{"compound": "lanthanum ruthenium silicide LaRu3Si2", "space_group": "No. 191", "system": "r2SCAN-optimized geometry", "method": "HSE06 + Boltzmann transport with a constant mean free path", "remark": "the same calculation in r2SCAN missed its lab check; the mean Hall coefficient's sign depends on the scattering that is assumed; so anisotropic that a polycrystal's value can lie far from the mean", "apparent carrier concentration from the magnitude of the mean Hall coefficient at 295 K [×10²² cm⁻³]": 1.49, "μ_Hall/ℓ (T = 295 K, MFP ℓ in nm) [cm²/(V s)]": 1.12}
{"compound": "ferroelectric lithium metatantalate", "system": "Zn_Li", "method": "DFT-r2SCAN", "net atomic charge of Zn from Bader analysis, defect charge state +1 [e]": 1.38}